Calculated properties

Task: estimate the r2SCAN+rVV10 result for the trigonal La2O3(0001)/rhombohedral KSmS2(0001) interface.
Answer: work of separation 0.401 J/m², shortest distance across 2.91 Å and interface dipole 1.37 eV

Q: What does HSE06 + spin-orbit coupling give for the In0.25Al0.1875Ga0.5625As/Al0.875Ga0.125As0.75P0.25 heterojunction on a (001) GaAs substrate?
A: The electron barrier from the first layer into the second is 0.0857 eV, the hole barrier from the first layer into the second is 0.582 eV, the calculated first layer's gap is 1.26 eV and the calculated second layer's gap is 1.93 eV.

Task: estimate the r2SCAN+rVV10 with HSE06 band edges result for Pn-3m SiC2N4(100) on P42/mnm GeO2(110).
Answer: valence offset (film less substrate) 1.42 eV and conduction offset (film less substrate) 3.24 eV

Task: estimate the r2SCAN+rVV10 with HSE06 band edges result for monolayer PdSe2 on Pt(111) (remark: the sheet didn't stay whole; this method failed a lab check: a barrier's change between two contacts, against spectra).
Answer: electron barrier 1.03 eV and hole barrier 1.22 eV

Task: estimate the r2SCAN+rVV10 with HSE06 band edges result for Fm-3m Pt(100) on I-42d AgAlSe2(110) (remark: this method failed a lab check: a barrier's change between two metals on one substrate).
Answer: electron barrier 0.588 eV and hole barrier 1.72 eV

Task: estimate the r2SCAN+rVV10 result for the cubic Mo3Al2C(110)/cubic Au(110) interface.
Answer: work of separation 3.65 J/m², shortest distance across 2.49 Å and contact potential -0.845 eV

Q: What does r2SCAN+rVV10 with HSE06 band edges give for Fm-3m NaBr(100) on P-421m BaS3(001), fit 2?
A: The valence offset (film less substrate) is -0.580 eV and the conduction offset (film less substrate) is 2.31 eV.

Task: estimate the r2SCAN+rVV10 result for the interface between Rh(001) and La2SiO5(100) (remark: this method failed a lab check: a work of adhesion's change between two substrates).
Answer: work of separation 1.52 J/m², work of adhesion (at most twice the metal's surface energy) 1.52 J/m² and contact angle 120 degrees